- monoclinic sodium azide (100), 11.8 Å slab: PBEsol ionization energy 5.6 eV
- Cd2 Se1 Te1 (11-20) (P3m1), 11.0 Å slab: r2SCAN+D3(BJ) (remark: doubtful: it includes the strain energy of another functional's geometry) surface energy 0.4 J/m2